Computed values

CaGa₄Sr (F4̄3m), neutral V_{Ca}, 48-atom supercell, referenced to the pure elements / PBEsol+D3(BJ) (remark: doubtful: it includes the strain energy of another functional's geometry) / formation energy E_f: 2.2 eV
In₂Pt (101) (I4/mcm), thickness t = 10.6 Å / PET-OMat-S (machine-learned potential) / surface energy: 0.6 J/m2
zinc-blende gallium arsenide (F4̄3m), vanadium-for-Ga substitution, substituted fraction x = 1/16 / r²SCAN / unit-cell parameter a: 5.674 Å / mean dopant–neighbour distance over the 4 closest atoms: 2.464 Å / per-atom volume change ΔV/V_0: 0.265 %
CoGeLaN (100) (P4/nmm), thickness t = 3.8 Å / PBEsol+SOC / magnetic moment per atom: 0.2 μ_B/atom